DFT results

We ran GGA-PBEsol on a substitutional Ga impurity at the Si site (next to 6 Co, 1 Rh and 6 Si) in RhCo3Si4 (R3) (1 out of 16) (remark: doubtful: it includes the strain energy of another functional's geometry) and found that its ΔE_sub is 0.63 eV. We ran r²SCAN on Li2AgSn (F-43m) and found that its average DOS within approximately ±0.4 eV of the Fermi level is 0.252 states/eV per atom. When the (11-20) surface of Sn2GeSi (P3m1) (6.4 Å film, hydrogen-capped) is calculated with GGA-PBEsol, the theoretical VBM–CBM gap is 1.50 eV. We ran GGA-PBE on a neutral S-on-Se antisite (site 2 of 2) in Zn2SSe (P3m1) (32-atom cell, from the pure elements) and found that its E_f is -0.23 eV. When a two-dimensional (2D) nanosheet of AsGaSe2Te (Cm) (2-layer) is calculated with rev-vdW-DF2, the average nearest-neighbor distance ⟨d_NN⟩ is 2.647 Å, the thickness d from the bottommost to the topmost atom is 15.98 Å and the mean interlayer spacing ⟨d⟩ is 9.486 Å. We ran PBE+D3(BJ) on a two-dimensional (2D) nanosheet of CuSn3O4 (Pmm2) (2-layer) and found that its average DOS within approximately ±0.2 eV of the Fermi level is 0.217 states/eV per atom. When Cs2Y2Hg2SeS5 (Amm2) is calculated with MACE-MPA-0 (machine-learned potential), the E_form is -1.29 eV atom⁻¹. When a substitutional Tl impurity at the Rb site in CsRbSb2O6 (Fm-3m) (1 out of 4) is calculated with LDA (remark: doubtful: it includes the strain energy of another functional's geometry), the ΔE_sub is 2.01 eV. When a two-dimensional (2D) nanosheet of CuAlPBr (R3m) (1 monolayer) is calculated with LDA, the average DOS within approximately ±0.2 eV of the Fermi level is 0.496 states/eV per atom. We ran LDA on the (1 1 0) facet of MnNiAs (F-43m) (8.0 Å thick layer) (remark: doubtful: it includes the strain energy of another functional's geometry) and found that its γ_surf is 1.82 J/m^2. We ran GGA-PBEsol on PtPdSi (I-4m2) and found that its lattice parameter a is 4.035 Å and its cell length c is 5.589 Å. When Cd3PbSn2S6 (Pm) is calculated with GGA-PBE, the hole effective mass (harmonic mean over directions) is 0.563 m_e and the enthalpy of mixing ΔH_mix from the P21/m end members Pb2SnS3 and Cd2SnS3 is 14.48 meV atom⁻¹. When a neutral N vacancy (site 3 of 4) in WMoN2 (P3m1) (32-atom cell, from the pure elements) is calculated with MACE-MPA-0 (machine-learned potential), the E_f is 1.52 eV. When A-type La2O3 is calculated with PBE0, the theoretical maximum bandgap in the neighbourhood of the Fermi energy is 6.069 eV and the theoretical E_LUMO − E_HOMO is 6.069 eV. In experiments on it, the band gap is 5.8 eV (hexagonal). When a neutral Se antisite on the S site (site 3 of 3) in Pb6S5Se (P2/m) (simulation box of 24 atoms) is calculated with r²SCAN, the average outward relaxation of the first-neighbor shell around the defect is 0.050 Å and the maximum change in position of a host atom is 0.052 Å. We ran PET-OMat-S (machine-learned potential) on Mg substituting for Co in a sheet of NbCoTe2 (1 in 8) and found that its ΔE_sub is 0.09 eV. When CdIn2Se4 (Aem2) is calculated with GGA-PBEsol, the lattice parameter a is 8.276 Å, the cell length b is 8.255 Å, the cell length c is 11.56 Å, the theoretical density is 5.533 g cm⁻³, the average nearest-neighbor distance ⟨d_NN⟩ is 2.591 Å and the mean nearest-neighbour (NN) distance of cadmium for a coordination number of 4 is 2.645 Å. Experiment gives CdIn2Se4 (P-42m) a density of 5.54 g/cm³ (direct experimental density, not x-ray). When a two-dimensional (2D) nanosheet of BiSbTe3 (R3m) (1 monolayer) is calculated with PET-MAD-S 1.6+D3(BJ) (machine-learned potential), the cleavage energy is 0.34 J/m^2. We ran GFN1-xTB (tight binding) on NbMoS4 (P-6m2) and found that its atomic volume is 17.0 Å³ per atom. We ran GGA-PBEsol on In2S2Se (Cc) (remark: doubtful) and found that its average DOS within approximately ±0.4 eV of the Fermi level is 0.018 states/eV per atom. We ran optB88-vdW on S substituting for N (next to 3 In and 3 Sc) in Sc2InN3 (P-3m1) (1 in 12) and found that its theoretical maximum bandgap in the neighbourhood of the Fermi energy is 0.912 eV and its theoretical E_LUMO − E_HOMO is 0.000 eV. We ran GGA-PBE on a substitutional Al impurity at the Si site (site 2 of 3) in Ge3Si3N8 (Pm) (1 out of 6) (remark: doubtful: the moment doesn't fit the electron count, so bands are partly filled on this k-mesh) and found that its total magnetization of the cell is 0.629 Bohr magnetons and its maximum site-projected spin moment is 0.239 Bohr magnetons. When the (10-10) facet of 4H-SiC (H-terminated 8.0 Å slab) is calculated with BLYP (remark: doubtful: it includes the strain energy of another functional's geometry), the excess energy per unit surface area vs. the bulk and free H2 molecules is -0.226 J/m^2. When a neutral H interstitial in Li3Ag (Fm-3m) (32-atom cell) is calculated with GGA-PBEsol, the maximum change in position of a host atom is 0.310 Å.